Calculated properties

* triclinic Al5Ga7C3 (No. 1): PBE+D3 (remark: doubtful: it includes the strain energy of another functional's geometry) ΔH_mix relative to Ga4C (R-3m) and Al4C (R-3m) -11.57 meV/atom
* monoclinic Al10Ga2C3 (No. 5): DFT-PBE (remark: doubtful) ΔH_mix relative to Ga4C (R-3m) and Al4C (R-3m) -38.24 meV/atom